Calculated properties

With GGA-PBE, we obtain for Be1 Cd2 O3 (space group Imm2, orthorhombic) an electron band mass of 0.15 m₀.